Computed values

According to r2SCAN+rVV10, a shorted capacitor of polar (Pca21) Hf0.5Zr0.5O2 (001) between W(110) electrodes (8 cation planes thick, ordered alloy, bcc W strained to fit the film, single domain, polarization counted from cubic fluorite, with Sn in place of all the outermost cations at its top interface, polarized away from the top interface, at the interface that the polarization points away from) (remark: not checked against measurements; an interface reacted) has a film–electrode spacing, measured from the outermost cations to the first electrode plane of 2.85 Å, a Δz_buckling (first electrode layer) of 0.28 Å, an areal charge density σ of the nearer electrode half from Bader analysis of 6.57 e/nm², an average Bader charge per O atom in the film's outermost O layer of -1.14 e and a Δz_max of the film's O beyond its outermost cations of 1.69 Å.